First-principles data

learned potential, on a structure that it relaxed and DFT didn't gives the IrSiTa (210) surface in Pnma an adsorption energy of H by a learned potential, on a structure that it relaxed and DFT didn't of -0.67 eV. learned potential, on a structure that it relaxed and DFT didn't gives the Bi₆La₁₂PdSe₅ (102̄) surface in C2/m an adsorption energy of H by a learned potential, on a structure that it relaxed and DFT didn't of -0.57 eV and an adsorption energy of NH by a learned potential, on a structure that it relaxed and DFT didn't of -0.64 eV. learned potential, on a structure that it relaxed and DFT didn't predicts that the IrNiP (001) surface in P4/nmm (slab: large) has an adsorption energy of H by a learned potential, on a structure that it relaxed and DFT didn't of -0.52 eV, an adsorption energy of S by a learned potential, on a structure that it relaxed and DFT didn't of -2.63 eV and an adsorption energy of H less that of S by a learned potential, on a structure that it relaxed and DFT didn't of 2.10 eV. learned potential, on a structure that it relaxed and DFT didn't predicts that the ordered Mo₄Ga₁.₂₅Al₁.₇₅B₄ (001) surface in Cmm2 (slab: large) has an adsorption energy of H by a learned potential, on a structure that it relaxed and DFT didn't of -0.40 eV, an adsorption energy of C by a learned potential, on a structure that it relaxed and DFT didn't of 2.54 eV, an adsorption energy of O by a learned potential, on a structure that it relaxed and DFT didn't of 0.10 eV and an adsorption energy of CO by a learned potential, on a structure that it relaxed and DFT didn't of -0.26 eV. learned potential, on a structure that it relaxed and DFT didn't gives the C₁₆Cl₆KS₂Sc₈Zr₁₂ (001) surface in C2/m (slab: large) an adsorption energy of H by a learned potential, on a structure that it relaxed and DFT didn't of -0.28 eV. learned potential, on a structure that it relaxed and DFT didn't predicts that the LiNS₂₅Ta₄Ti₉ (0001) surface in P3 (slab: large) has an adsorption energy of H by a learned potential, on a structure that it relaxed and DFT didn't of -0.28 eV, an adsorption energy of OH by a learned potential, on a structure that it relaxed and DFT didn't of 0.78 eV and an adsorption energy of H less that of OH by a learned potential, on a structure that it relaxed and DFT didn't of -1.07 eV. learned potential, on a structure that it relaxed and DFT didn't gives the (110) surface of Ti3In2Sn in P4/mmm (slab: large) an adsorption energy of H by a learned potential, on a structure that it relaxed and DFT didn't of -0.19 eV, an adsorption energy of N by a learned potential, on a structure that it relaxed and DFT didn't of -1.75 eV and an adsorption energy of H less that of N by a learned potential, on a structure that it relaxed and DFT didn't of 1.56 eV. learned potential, on a structure that it relaxed and DFT didn't gives the (001) surface of TiPt5Hg2 in I4/mmm (slab: large) an adsorption energy of H by a learned potential, on a structure that it relaxed and DFT didn't of -0.13 eV. learned potential, on a structure that it relaxed and DFT didn't gives the Au₄Cu₅₅Si₇ (001) surface in P1̄ an adsorption energy of H by a learned potential, on a structure that it relaxed and DFT didn't of 0.10 eV, an adsorption energy of O by a learned potential, on a structure that it relaxed and DFT didn't of 1.48 eV and an adsorption energy of H less that of O by a learned potential, on a structure that it relaxed and DFT didn't of -1.38 eV. learned potential, on a structure that it relaxed and DFT didn't gives the Hf₂Pt₂Ru₅Zr₄ (001) surface in I4/mmm (slab: large) an adsorption energy of H by a learned potential, on a structure that it relaxed and DFT didn't of -0.39 eV, an adsorption energy of OH by a learned potential, on a structure that it relaxed and DFT didn't of -0.07 eV and an adsorption energy of H less that of OH by a learned potential, on a structure that it relaxed and DFT didn't of -0.32 eV. learned potential, on a structure that it relaxed and DFT didn't predicts that the ordered Hf₀.₇₅Ti₀.₂₅C (011̄8) surface in R3̄m (slab: large) has an adsorption energy of H by a learned potential, on a structure that it relaxed and DFT didn't of -0.70 eV, an adsorption energy of N by a learned potential, on a structure that it relaxed and DFT didn't of -0.19 eV and an adsorption energy of H less that of N by a learned potential, on a structure that it relaxed and DFT didn't of -0.50 eV. learned potential, on a structure that it relaxed and DFT didn't gives the CoFe₅PdV (001) surface in P4/mmm (slab: large) an adsorption energy of H by a learned potential, on a structure that it relaxed and DFT didn't of -0.48 eV, an adsorption energy of N by a learned potential, on a structure that it relaxed and DFT didn't of -1.74 eV and an adsorption energy of H less that of N by a learned potential, on a structure that it relaxed and DFT didn't of 1.26 eV.